Q: What does r²SCAN ΔSCF give for an O atom (neighbours Ga at 1.86 Å (which has 3 O), Zn at 1.87 Å (4 O), In at 2.06 Å (6 O); 2.84 Å from the defect) at an O vacancy (charge 0; the missing O was bonded to 1 In, 1 Ga and 1 Zn; nearest metals Ga at 1.4 Å, Zn at 1.8 Å, In at 2.2 Å, Zn at 3.0 Å and In at 3.5 Å) in amorphous InGaZnO4 of low density (5.24 g/cm³) (remark: not checked against measurements; a learned potential made the glass)?
A: The XPS chemical shift ΔEb of the O 1s level relative to its mean in the defect-free film is -0.42 eV.